Calculated properties

Within HSE06 with spin–orbit coupling, negative charge carriers (e⁻) in CeTi2O6 (space group C2/c) (remark: The electrons are so heavy that they may hop rather than move in bands, which the calculation assumes) is found to have a max. power factor/τ (T = 300 K) of 0.91 ×10¹⁰ W/(m K² s), a max. power factor/τ (T = 600 K) of 0.97 ×10¹⁰ W/(m K² s) and a max. power factor/τ (T = 900 K) of 0.87 ×10¹⁰ W/(m K² s).
Within r2SCAN and r2SCAN+rVV10, Hg3AsSe4I (space group P63mc) is found to have a static εr of 16.3.
Within r2SCAN with spin–orbit coupling, negative charge carriers (e⁻) in Ba3CaTa2O9 (barium calcium tantalate) (space group P-3m1) is found to have a max. power factor/τ (T = 300 K) of 16 ×10¹⁰ W/(m K² s), a max. power factor/τ (T = 600 K) of 44 ×10¹⁰ W/(m K² s) and a max. power factor/τ (T = 900 K) of 66 ×10¹⁰ W/(m K² s).
V2C (divanadium carbide) (space group P-3m1) (at T = 300 K) was studied in r²SCAN (remark: metallic, and in good metals electrons carry most of the heat; the lattice part leaves out scattering by electrons, so may be too high), where its electronic heat conductivity λe at 300 K by the Wiedemann–Franz–Lorenz law equals 30 W/m-K, its phonon thermal conductivity equals 150 W/m-K, its lattice thermal conductivity κl in the absence of isotopic disorder equals 150 W/m-K, its κL at 100 nm grain size equals 62 W/m-K, its phonon thermal diffusivity equals 53 mm²/s, its heat capacity at constant volume (Cv) equals 2.80 MJ/(m³ K) and its heat-capacity-weighted relative anharmonic linewidth (% of phonon frequency) equals 0.27.
Ga2Se3 (gallium(III) selenide) (space group I4_1md) was studied in r2SCAN+rVV10, where its √⟨u²⟩ per Cartesian component for Ga at 0 K equals 0.046 Å and its √⟨u²⟩ per Cartesian component for Se at 0 K equals 0.048 Å.
Within r2SCAN+rVV10, In3AsP2 (space group Cc) (at T = 600 K) is found to have a phonon thermal conductivity of 12 W/m-K, a lattice thermal conductivity κl in the absence of isotopic disorder of 12 W/m-K, a κL at 100 nm grain size of 4.4 W/m-K, a phonon thermal diffusivity of 7.9 mm²/s, a heat capacity at constant volume (Cv) of 1.54 MJ/(m³ K) and a heat-capacity-weighted relative anharmonic linewidth (% of phonon frequency) of 1.7.
EuMoO4F (space group P2_1/c) was studied in r²SCAN, where its square root of the a-axis mean-square displacement of O at 298 K equals 0.113 Å, its b-axis RMS displacement of O at 298 K equals 0.107 Å, its rms thermal displacement of O atoms parallel to c at 298 K equals 0.110 Å, its square root of the a-axis mean-square displacement of F at 298 K equals 0.118 Å, its b-axis RMS displacement of F at 298 K equals 0.102 Å and its rms thermal displacement of F atoms parallel to c at 298 K equals 0.102 Å.
Sr2Hf7O16 (space group R-3) was studied in r²SCAN, where its mean atomic volume equals 12.5 A^3/atom.
Na2SnTeO6 (space group P2_1/c) was studied in r²SCAN, where its square root of the a-axis mean-square displacement of Te at 298 K equals 0.049 Å, its b-axis RMS displacement of Te at 298 K equals 0.048 Å, its rms thermal displacement of Te atoms parallel to c at 298 K equals 0.049 Å, its square root of the a-axis mean-square displacement of O at 298 K equals 0.080 Å, its b-axis RMS displacement of O at 298 K equals 0.084 Å and its rms thermal displacement of O atoms parallel to c at 298 K equals 0.082 Å.
Ho2Si2O7 (space group Pnma) (at 600 K) was studied in r²SCAN, where its lattice thermal conductivity κL in the a direction equals 2.5 W/m-K, its lattice thermal conductivity along the b axis equals 3.2 W/m-K and its κL along c equals 3.0 W/m-K.
Within r²SCAN, Mg2ZrO4 (space group C2/m) is found to have a phonon contribution to the Helmholtz free energy (T = 50 K) of 71 meV atom⁻¹, a phonon contribution to the Helmholtz free energy (T = 100 K) of 70 meV atom⁻¹, a phonon contribution to the Helmholtz free energy (T = 200 K) of 64 meV atom⁻¹, a phonon contribution to the Helmholtz free energy (T = 298 K) of 50 meV atom⁻¹, a phonon contribution to the Helmholtz free energy (T = 600 K) of -26 meV atom⁻¹ and a phonon contribution to the Helmholtz free energy (T = 1000 K) of -183 meV atom⁻¹.
Within r²SCAN, AlSiO3 (space group P-31m) (remark: without LO-TO splitting) is found to have a highest-frequency Γ mode without LO–TO splitting of 936 cm⁻¹.